With DFT-r2SCAN, we obtain for an O vacancy with added H and F near the interface of amorphous SiO2 on amorphous InGaZnO4 (model 2) (5.7 Å into the amorphous SiO2 from interface 1) (remark: one site in one model; not checked against measurements) a ΔE$_{pass}$ vs. gas-phase H$_2$ and F$_2$ molecules, negative if exothermic, E$_F$ at the mid-gap of a-InGaZnO$_4$ of -5.02 eV and a passivation reaction energy (negative if exothermic) from HF (Fermi level at mid-gap of amorphous InGaZnO4) of -2.20 eV.
With DFT-HSE06, we obtain for an O vacancy with added H and F near the interface of amorphous HfO2 on amorphous InGaZn4O7 (0.6 Å into the amorphous InGaZn4O7 from interface 1) (remark: one site in one model; a nearby site is lower; a lower state of another sort isn't counted; includes a wider rearrangement of the stack; a lower structure may be missing; not checked against measurements) a ΔE$_{pass}$ vs. gas-phase H$_2$ and F$_2$ molecules, negative if exothermic, E$_F$ at the mid-gap of a-InGaZn$_4$O$_7$ of -4.88 eV and a passivation reaction energy (negative if exothermic) from HF (Fermi level at mid-gap of amorphous InGaZn4O7) of -1.98 eV.